Calculated properties

crystal & symmetry & system & functional & result \\
\hline
CeZnCd & P-62m & - & MACE-MPA-0 (machine-learned potential) & G_H 27.19 GPa; E_Hill 68.82 GPa; elastic stiffness c11 77.12 GPa; elastic stiffness c12 26.16 GPa; elastic stiffness c13 40.41 GPa; elastic stiffness c33 73.57 GPa \\
Sb4S3Se2Te & P3m1 & under uniaxial strain of +1.5% in the [1-100] direction & HSE06+D3 & average transverse strain -0.417 % \\